Computed values

aluminium nitride (AlN), hafnium-yttrium pair (Hf_Al–Y_Al), charge 0, spin 1/2, about C1 symmetry, nucleus: N with 2 Al at 1.82 to 1.84 Å, 1 Hf at 2.02 Å and 1 Y at 2.19 Å, 2.02 Å from the atom with the most spin | HSE06 hybrid DFT | nitrogen-14 hyperfine interaction tensor eigenvalue closest to zero -0.44 MHz | ¹⁴N principal hyperfine coupling constant (middle by magnitude) -0.59 MHz | ¹⁴N HFC tensor principal value of greatest magnitude 5.15 MHz | core-polarization correction to the ¹⁴N Fermi-contact hyperfine coupling -1.00 MHz